Ru(0001) with 1 ML of H in fcc sites, surface Ru atom (bonded to 2 H and 9 Ru, and to C of the adsorbate; 0.2 Å above the adsorbate-free surface's top heavy atom) beside reacted CF2 (turned into CHF2 (with H from the slab, on Ru)), adsorbate coverage of 0.99 per nm²; RPBE ΔSCF on r²SCAN+rVV10 geometries (remark: its lab check passed, but had no case like this; other products may be lower); core-level Ru 3d5/2 binding energy (from the Fermi level, calibrated to one measured line) 279.88 eV; core-level Ru 3d5/2 binding-energy shift (relative to the substrate's own line) -0.11 eV
clean (110)-oriented RuAl surface, surface Ru atom (bonded to 6 Al and 4 Ru, and to O of the adsorbate; level with the adsorbate-free surface's top heavy atom; one of 4 alike) beside reacted H2O2 (split into 2 × OH (on Al and Ru)), adsorbate coverage of 1.00 per nm²; RPBE ΔSCF on r²SCAN+rVV10 geometries (remark: its lab check passed, but had no case like this; its calibration, in a metal, may not carry over; other products may be lower); core-level Ru 3d5/2 binding energy (from the Fermi level, calibrated to one measured line) 278.67 eV